| Crystal | Space group | Case | measured | Functional | Remark | Result |
|---|---|---|---|---|---|---|
| Ba3SrS4 | Pm-3m, no. 221 | - | - | PBE | - | density 4.048 g/cc; avg. NN distance r_NN 3.181 angstrom; a-axis length 6.362 angstrom; mean interatomic distance between strontium and its 6 nearest neighbouring atoms 3.181 angstrom; mean interatomic distance between barium and its 6 nearest neighbouring atoms 3.181 angstrom |
| hcp Co(0001) slab | P6_3/mmc, no. 194 | 17.8 Å film | Co (β (HCP), P63/mmc): mean surface energy = 2.1 J/m² | MEAM (force field) | - | E_surf 2.10 J/m2 |
| TiMoC2(10-10) slab | R-3m, no. 166 | 3.5 Å film | - | PW91 | - | calculated band gap E_g 0.00 eV |
| MgMnMo2N4 | P-3m1, no. 164 | - | - | PBEsol | - | second-order elastic constant C13 121.7 GPa; second-order elastic constant C33 600.8 GPa; second-order elastic constant C44 155.8 GPa; largest local magnetic moment (spin contribution) 1.729 Bohr magnetons; VRH Poisson's ratio 0.228 |
| MgCdSe2(110) slab | Pmn2_1, no. 31 | 7.6 Å film | - | PBE | - | ionization potential (IP) 5.52 eV |
| Ti2CuAl | P4/mmm | - | - | PET-MAD-S 1.6 (machine-learned potential) | - | Voigt–Reuss–Hill shear modulus 62.42 GPa; E_VRH 159.1 GPa; second-order elastic constant C11 179.5 GPa; second-order elastic constant C12 73.68 GPa; second-order elastic constant C13 92.97 GPa; second-order elastic constant C33 183.1 GPa |
| IrV | - | (110) thin film, about 8 Å thick, with Pt for the outermost Ir | - | PBEsol | - | net spin moment 0.12 μB per atom |
| BiSbTe2 | P3m1, no. 156 | Mo(Sb) defect (site 3 of 3), 1 in 9 | - | PBE | doubtful: it includes the strain energy of another functional's geometry | substitution energy E_sub 2.86 eV |